Crystal; Space group; Functional; ε2^inter(0.5 eV); ε2^inter(0.75 eV); ε2^inter(1 eV); ε2^inter(1.25 eV); ε2^inter(1.5 eV); ε2^inter(2 eV)
K3Au5Tl; Imma; r²SCAN; 25; 20; 24; 26; 20; 16